Calculations on Ni₃Zn [Cmmm, #65] with DFT-r2SCAN yield a ⟨V_Bader⟩(Ni) of 11.2 Å3 and a ⟨V_Bader⟩(Zn) of 10.5 Å3.
With DFT-r2SCAN, we obtain for CaMg₃O₄ [Pmmm, #47] an atomic volume of 10.5 A^3/atom.
With DFT-r2SCAN, we obtain for SrPd4Ga2 [P42/mnm] a Vzz at the Sr nucleus of -1.51 ×10²¹ V/m², a quadrupole asymmetry parameter for strontium of 0.96, an unsigned quadrupole coupling constant (QCC) of Sr of 11.2 MHz, a highest nuclear quadrupole resonance frequency of strontium of 1.71 MHz, a Vzz at the Pd nucleus of -4.92 ×10²¹ V/m² and a quadrupole asymmetry parameter for palladium of 0.39.
With DFT-r2SCAN, we obtain for Cu6GeMoS8 [F-43m] a NN Ge–S separation of 2.25 angstrom, a NN Mo–S separation of 2.25 angstrom and a NN Cu–S separation of 2.28 angstrom.